1. monoclinic TaMoAs4 [P2/m]: mBEEF (remark: doubtful: it includes the strain energy of another functional's geometry) ΔEf -0.37 eV per atom
2. monoclinic ZrS2I2 [C2/m]: LDA (remark: doubtful: it includes the strain energy of another functional's geometry) ΔEf -1.27 eV per atom
3. NbIr3AlSi [I4/mmm]: GAM ΔEf -0.87 eV per atom
4. tetragonal ordered CaPbTe0.5S1.5 [I4/mmm]: LDA (remark: doubtful: it includes the strain energy of another functional's geometry) ΔEf -1.26 eV per atom